DFT results

rVV10 run on TeCl (space group No. 12) finished: ω_max(Γ) of the simulation cell = 274.7 cm⁻¹
DFT (PBEsol) run on LuOF (space group No. 166) finished: ω_max(Γ) of the simulation cell = 574.3 cm⁻¹
DFT-LDA run on rock-salt CrN (space group No. 225) (remark: doubtful) finished: ω_max(Γ) of the simulation cell = 536.3 cm⁻¹
r2SCAN meta-GGA run on Cu3ScAl2O6 (space group C2/m) finished: ω_max(Γ) of the simulation cell = 751.6 cm⁻¹, mixing enthalpy with respect to R-3m CuAlO2 and R-3m CuScO2 = 36.84 meV/atom
r2SCAN meta-GGA run on BaCaScNbO6 (space group No. 216) finished: ω_max(Γ) of the simulation cell = 843.0 cm⁻¹
rVV10 run on Bi2Te3 (space group No. 12) finished: ω_max(Γ) of the simulation cell = 135.2 cm⁻¹
PET-OMat-S (machine-learned potential) run on NiCu2 (space group No. 63), using the TiCu2 cell parameters finished: ω_max(Γ) of the simulation cell = 168.3 cm⁻¹
HSE06 hybrid DFT run on InGa4P4Sb (space group Cm) finished: ω_max(Γ) of the simulation cell = 375.0 cm⁻¹, mixing enthalpy with respect to Cm In5P4Sb and Cm Ga5P4Sb = 6.889 meV/atom
HSE06 hybrid DFT run on Co5Al2In (space group No. 139) (remark: doubtful) finished: ω_max(Γ) of the simulation cell = 318.1 cm⁻¹
HSE06 hybrid DFT run on Cu2CdSiSeSTe2 (space group No. 1) finished: ω_max(Γ) of the simulation cell = 463.2 cm⁻¹, mixing enthalpy with respect to C2 Cu2CdSiS2Te2 and C2 Cu2CdSiSe2Te2 = 0.625 meV/atom
r2SCAN meta-GGA run on BeO (space group F-43m) finished: ω_max(Γ) of the simulation cell = 925.7 cm⁻¹
r2SCAN+D3(BJ) run on Ba2AlInO5 (space group No. 42) finished: ω_max(Γ) of the simulation cell = 822.8 cm⁻¹
r2SCAN meta-GGA run on Be2Ge2PBi2As (space group No. 1) finished: ω_max(Γ) of the simulation cell = 576.8 cm⁻¹, mixing enthalpy with respect to C2 Be2Ge2PAs3 and C2 Be2Ge2PBi3 = 12.49 meV/atom
r2SCAN meta-GGA run on NiAlIn (space group No. 216) finished: ω_max(Γ) of the simulation cell = 254.3 cm⁻¹, mixing enthalpy with respect to Fm-3m NiIn2 and Fm-3m NiAl2 = 68.73 meV/atom
r2SCAN meta-GGA run on Zr8AgAuGa2 (space group No. 89) (remark: doubtful: the k-mesh, or the interpolation on it, may be too coarse) finished: ω_max(Γ) of the simulation cell = 234.6 cm⁻¹
HSE06 hybrid DFT run on BaMgSeS (space group No. 25) finished: ω_max(Γ) of the simulation cell = 321.8 cm⁻¹, mixing enthalpy with respect to Pmmn BaMgS2 and Pmmn BaMgSe2 = 16.07 meV/atom
HSE06 hybrid DFT run on RbKPdBr2Cl2 (space group P2/m) finished: ω_max(Γ) of the simulation cell = 322.2 cm⁻¹, mixing enthalpy with respect to Pmmm RbKPdBr4 and Pmmm RbKPdCl4 = 0.806 meV/atom
HSE06 hybrid DFT run on AlGa3PAs2Sb (space group No. 1) finished: ω_max(Γ) of the simulation cell = 401.5 cm⁻¹, mixing enthalpy with respect to I-4 Ga4PAs2Sb and I-4 Al4PAs2Sb = 2.342 meV/atom
PET-OMAD-S (machine-learned potential) run on Ba3Te (space group No. 12) finished: ω_max(Γ) of the simulation cell = 113.8 cm⁻¹
HSE06+D3 run on Te4As3PI4 (space group No. 156) finished: ω_max(Γ) of the simulation cell = 270.7 cm⁻¹, mixing enthalpy with respect to P3m1 TeAsI and P3m1 TePI = -2.140 meV/atom
HSE06 hybrid DFT run on Hg3ZnS3Se (space group No. 6) finished: ω_max(Γ) of the simulation cell = 298.7 cm⁻¹
r2SCAN meta-GGA run on Y6Al5InO18 (space group Cm) finished: ω_max(Γ) of the simulation cell = 825.8 cm⁻¹, mixing enthalpy with respect to P63cm YInO3 and P63cm YAlO3 = -1.762 meV/atom
rVV10 run on Te2AsPCl2 (space group Pm) finished: ω_max(Γ) of the simulation cell = 295.8 cm⁻¹, mixing enthalpy with respect to P3m1 TeAsCl and P3m1 TePCl = -2.606 meV/atom
DFT (PBEsol) run on FeO2 (space group No. 102), [100] axis strained uniaxially by +1.6% finished: ω_max(Γ) of the simulation cell = 755.5 cm⁻¹, maximum spin magnetic moment on a single atom = 1.381 μ_B, strain energy per atom = 0.650 meV/atom, axial stress under uniaxial loading (tensile positive) = 1.579 GPa
HSE06 hybrid DFT run on Mg2MnRuAl2 (space group No. 65) (remark: doubtful) finished: ω_max(Γ) of the simulation cell = 384.3 cm⁻¹, mixing enthalpy with respect to Pmmm MgRuAl and Pmmm MgMnAl = -24.11 meV/atom
DFT (PBEsol) run on SiO2 (space group No. 122) finished: ω_max(Γ) of the simulation cell = 1102 cm⁻¹
r2SCAN+D3(BJ)-ATM run on ZnMgO2 (space group No. 59) finished: ω_max(Γ) of the simulation cell = 552.2 cm⁻¹
r2SCAN meta-GGA run on LuSbO4 (space group C2/c) finished: ω_max(Γ) of the simulation cell = 747.7 cm⁻¹
rigid-ion Morse (force field) run on Sr2Ti2SnO8 (space group No. 12) finished: ω_max(Γ) of the simulation cell = 773.4 cm⁻¹
DFT (PBEsol) run on Cs2K3NaH4F2 (space group C2) finished: ω_max(Γ) of the simulation cell = 870.8 cm⁻¹
SevenNet-0 (machine-learned potential) run on Fe2Pd3Ag (space group P4/mmm) finished: ω_max(Γ) of the simulation cell = 247.1 cm⁻¹
r2SCAN meta-GGA run on BaSrAl2Ga2O8 (space group No. 147) finished: ω_max(Γ) of the simulation cell = 907.6 cm⁻¹